DFT results

According to r2SCAN, an P atom occupying an Ti site in amorphous Ti42Si8N50 (averaged over sites) (remark: not checked against measurements; a learned potential made the glass; some hops differ from the host atom's; sites were chosen for an easy hop of the host's atom) has a binding energy to a neighbouring Ti vacancy (positive if they attract) of 0.96 eV.
According to r2SCAN, Sn on Ti's site in amorphous TiB2 (mean over sites) (remark: not checked against measurements; a learned potential made the glass; some hops differ from the host atom's; sites were chosen for an easy hop of the host's atom) has a binding energy to a neighbouring Ti vacancy (positive if they attract) of 0.48 eV.
At the PBEsol on r2SCAN geometries level, an Zr atom occupying an Ti site in amorphous Ti47N33O20 (averaged over sites) (remark: not checked against measurements; a learned potential made the glass; sites were chosen for an easy hop of the host's atom) shows a binding energy to a neighbouring Ti vacancy (positive if they attract) of 0.23 eV, a barrier to hop into a neighbouring Ti vacancy of 0.90 eV and an activation energy of the vacancy hop relative to Ti's own (barrier difference less binding) of -0.37 eV.
According to RPBE on r2SCAN geometries, Li on Ti's site in amorphous Ti42C17N41 (mean over sites) (remark: not checked against measurements; a learned potential made the glass; only 1 site gave a value; sites were chosen for an easy hop of the host's atom) has a binding energy to a neighbouring Ti vacancy (positive if they attract) of 0.38 eV and an activation energy of the vacancy hop relative to Ti's own (barrier difference less binding) of -1.22 eV.
At the r2SCAN level, an Pd atom occupying an Ti site in amorphous Ru50Ti50 (averaged over sites) (remark: not checked against measurements; a learned potential made the glass; only 1 site gave a value; sites were chosen for an easy hop of the host's atom) shows a binding energy to a neighbouring Ti vacancy (positive if they attract) of 0.13 eV and a barrier to hop into a neighbouring Ti vacancy of 1.01 eV.